crystal; system; method; remark; result
silicon (111) surface, fully hydrogen-terminated with one H per top Si atom, after adsorbing 3.5 HCl per nm²; reaction HCl(g) → HCl(surface, split or whole), 1.15 nm² cell; r²SCAN+rVV10; "this method missed its lab check on metals; a rebuilt layer, which a real surface needn't reach"; mean reaction energy (from 2.6 per nm² up to this coverage) -0.79 eV
initially bare rutile TiO2(110), after replacing 7.8 O per nm² by S; reaction O(surface) + H2S(g) → S(surface) + H2O(g), 1.15 nm² cell; r²SCAN+rVV10; "not checked against measurements; sensitive to the slab's thickness"; "mean reaction energy (from zero up to this coverage) 0.66 eV; mean reaction energy (from 5.2 per nm² up to this coverage) 0.68 eV"
fluorinated monoclinic ZrO2(001), with 7.5 bridging F per nm², after replacing 5.6 O per nm² by 2 F each; reaction O(surface) + F2(g) → 2 F(surface) + 1/2 O2(g), 1.07 nm² cell; RPBE//r²SCAN+rVV10; not checked against measurements; mean reaction energy (from zero up to this coverage) -3.93 eV
Ge(110), with one H on each top Ge atom, after replacing 6.6 H per nm² by Br; reaction H(surface) + 1/2 Br2(g) → Br(surface) + 1/2 H2(g), 1.36 nm² cell; RPBE//r²SCAN+rVV10; r2SCAN+rVV10 missed its lab check on metals; mean reaction energy (from zero up to this coverage) -0.85 eV
Br-adsorbed W(110) (θ = 7.1 Br/nm², initially adsorbate-free surface); reaction Br(g) → Br(surface), 0.85 nm² cell; RPBE//r²SCAN+rVV10; r2SCAN+rVV10 missed its lab check; mean reaction energy (from zero up to this coverage) -3.01 eV
hydroxylated α-Al2O3(0001), with 15.3 bridging OH per nm², after replacing 10.2 OH per nm² by Br; reaction OH(surface) + 1/2 Br2(g) → Br(surface) + 1/2 O2(g) + 1/2 H2(g), 1.37 nm² cell; rev-vdW-DF2//r²SCAN+rVV10; "not checked against measurements; a rebuilt layer, which a real surface needn't reach"; mean reaction energy (from zero up to this coverage) 2.37 eV
S-adsorbed Rh(100) (θ = 0.9 S/nm², initially adsorbate-free surface); reaction S(g) → S(surface), 1.15 nm² cell; RPBE//r²SCAN+rVV10; r2SCAN+rVV10 missed its lab check; mean reaction energy (from zero up to this coverage) -5.44 eV
H-adsorbed GaAs(110) (θ = 3.0 H/nm², initially adsorbate-free surface); reaction H(g) → H(surface), 1.35 nm² cell; rev-vdW-DF2//r²SCAN+rVV10; r2SCAN+rVV10 missed its lab check on metals; mean reaction energy (from zero up to this coverage) -2.46 eV
H-adsorbed Ir(111) (θ = 11.8 H/nm², initially adsorbate-free surface); reaction H(g) → H(surface), 0.76 nm² cell; RPBE//r²SCAN+rVV10; r2SCAN+rVV10 missed its lab check; mean reaction energy (from zero up to this coverage) -2.60 eV
β-Si3N4(0001) (6.0 OH/nm², 6.0 NH/nm²) after Br substitution of 4.0 OH/nm²; reaction OH(surface) + 1/2 Br2(g) → Br(surface) + 1/2 O2(g) + 1/2 H2(g), 1.50 nm² cell; RPBE//r²SCAN+rVV10; "not checked against measurements; the starting surface has a lower form"; mean reaction energy (from zero up to this coverage) 2.24 eV
diamond(111), with one H on each top C atom, after adsorbing 9.1 O per nm²; reaction H2O(g) → O(surface) + H2(g), 0.88 nm² cell; rev-vdW-DF2//r²SCAN+rVV10; r2SCAN+rVV10 missed its lab check on metals; mean reaction energy (from zero up to this coverage) 0.60 eV
Cl-adsorbed In0.5Ga0.5As(110) (θ = 12.3 Cl/nm², initially adsorbate-free surface); reaction Cl(g) → Cl(surface), 1.46 nm² cell; RPBE//r²SCAN+rVV10; "r2SCAN+rVV10 missed its lab check on metals; a rebuilt layer, which a real surface needn't reach; the alloy is an ordered stand-in"; mean reaction energy (from zero up to this coverage) -2.59 eV
N-adsorbed Ag(111) (θ = 4.6 N/nm², initially adsorbate-free surface); reaction 1/2 N2(g) → N(surface), 0.86 nm² cell; RPBE//r²SCAN+rVV10; "r2SCAN+rVV10 missed its lab check; a rebuilt layer, which a real surface needn't reach"; "mean reaction energy (from zero up to this coverage) 3.14 eV; mean reaction energy (from 3.5 per nm² up to this coverage) 2.91 eV"
rearranged form of bare C54-TiSi2(001), after adsorbing 0.6 S per nm²; reaction 1/2 S2(g) → S(surface), 1.57 nm² cell; RPBE//r²SCAN+rVV10; "not checked against measurements; a rebuilt layer, which a real surface needn't reach"; mean reaction energy (from zero up to this coverage) -2.39 eV
I-adsorbed ZrN(100) (θ = 9.5 I/nm², initially adsorbate-free surface); reaction HI(g) → I(surface) + 1/2 H2(g), 0.84 nm² cell; rev-vdW-DF2//r²SCAN+rVV10; not checked against measurements; mean reaction energy (from zero up to this coverage) -1.32 eV
S-adsorbed Nb(110) (θ = 13.0 S/nm², initially adsorbate-free surface); reaction 1/2 S2(g) → S(surface), 0.92 nm² cell; RPBE//r²SCAN+rVV10; "r2SCAN+rVV10 missed its lab check; a rebuilt layer, which a real surface needn't reach"; "mean reaction energy (from zero up to this coverage) -2.76 eV; mean reaction energy (from 9.8 per nm² up to this coverage) -2.08 eV"
initially bare tetragonal SrTiO3(001), TiO2-ended, after replacing 9.9 O per nm² by S; reaction O(surface) + 1/2 S2(g) → S(surface) + 1/2 O2(g), 1.21 nm² cell; RPBE//r²SCAN+rVV10; "not checked against measurements; a rebuilt layer, which a real surface needn't reach"; mean reaction energy (from zero up to this coverage) 1.62 eV
hexagonal La2O3(0001), initially bare, with 1.7 O per nm² each replaced by 2 Br; reaction O(surface) + Br2(g) → 2 Br(surface) + 1/2 O2(g), 1.20 nm² cell; HSE06//r²SCAN+rVV10; not checked against measurements; mean reaction energy (from zero up to this coverage) -1.16 eV
4H-SiC(000-1) surface with every top-layer C capped by one H, after 12.2 H per nm² are exchanged for Br; reaction H(surface) + 1/2 Br2(g) → Br(surface) + 1/2 H2(g), 0.98 nm² cell; rev-vdW-DF2//r²SCAN+rVV10; "r2SCAN+rVV10 missed its lab check on metals; a rebuilt layer, which a real surface needn't reach; on the hexagonally stacked one of this polytype's two terraces"; mean reaction energy (from zero up to this coverage) 0.79 eV
H-adsorbed Au(100) (θ = 8.9 H/nm², initially adsorbate-free surface); reaction 1/2 H2(g) → H(surface), 1.34 nm² cell; r²SCAN+rVV10; this method missed its lab check; "mean reaction energy (from zero up to this coverage) 0.03 eV; mean reaction energy (from 5.9 per nm² up to this coverage) 0.11 eV"
F-adsorbed Cu(100) (θ = 23.7 F/nm², initially adsorbate-free surface); reaction 1/2 F2(g) → F(surface), 1.01 nm² cell; r²SCAN+rVV10; "this method missed its lab check; a rebuilt layer, which a real surface needn't reach"; "mean reaction energy (from zero up to this coverage) -2.90 eV; mean reaction energy (from 15.8 per nm² up to this coverage) -2.71 eV"
initially bare cubic TaN(100), after adsorbing 7.8 O per nm²; reaction H2O(g) → O(surface) + H2(g), 0.77 nm² cell; RPBE//r²SCAN+rVV10; "not checked against measurements; a rebuilt layer, which a real surface needn't reach; r2SCAN+rVV10's magnetism here may be an artefact; the starting surface has a lower form"; mean reaction energy (from zero up to this coverage) -1.50 eV
GaN(0001), with three F for every four top Ga atoms, after replacing 1.0 N per nm² by 3 F each; reaction N(surface) + 3/2 F2(g) → 3 F(surface) + 1/2 N2(g), 1.05 nm² cell; rev-vdW-DF2//r²SCAN+rVV10; "not checked against measurements; a rebuilt layer, which a real surface needn't reach; the polar slab has an unscreened field"; mean reaction energy (from zero up to this coverage) -9.97 eV
fluorinated monoclinic HfO2(001) with a bridging F density of 7.6 nm⁻², after HF adsorption at 3.8 nm⁻²; reaction HF(g) → HF(surface, split or whole), 1.05 nm² cell; rev-vdW-DF2//r²SCAN+rVV10; "not checked against measurements; the starting surface has a lower form"; "mean reaction energy (from zero up to this coverage) -1.50 eV; mean reaction energy (from 1.9 per nm² up to this coverage) -1.45 eV"